Computed values

Calculations on F-43m AlSb with [Ge_Al] = 1.1×10²¹ cm⁻³ (6.25% of Al sites) (without spin-orbit coupling, r2SCAN+rVV10 cell size and shape kept as before doping, periodically spaced neutral dopants) with LAK on r²SCAN geometries (remark: not checked against measurements) yield a computed undoped host band gap of 1.645 eV.

With TASK on r²SCAN geometries, we obtain for F-43m 3C-SiC with V impurities filling 6.25% of the Si sites (N_V = 3.0×10²¹ cm⁻³) (neutral impurities periodically arranged on sites of -42m symmetry, undoped crystal's r2SCAN cell dimensions, no spin-orbit interaction) (remark: not checked against measurements) a computed undoped host band gap of 1.990 eV.

With HSE06 on r²SCAN geometries, we obtain for Zn2SnO4 (P4122) with H on 6.25% of the O sites (3.1×10²¹ cm⁻³) (periodic array of neutral dopants, site beside 3 Zn and 1 Sn, at the undoped r2SCAN lattice, site symmetry 1, no spin-orbit coupling) (remark: not checked against measurements) a computed undoped host band gap of 3.228 eV.

Calculations on 2H-phase WS2 (P63/mmc) with 2.08% Sb-for-S substitution (dopant concentration 7.7×10²⁰ cm⁻³) (periodically doped bulk layered solid, neutral dopants, cell held at the pristine r2SCAN+rVV10 size and shape, no spin-orbit interaction) with LAK on r²SCAN+rVV10 geometries (remark: not checked against measurements) yield a computed undoped host band gap of 1.193 eV.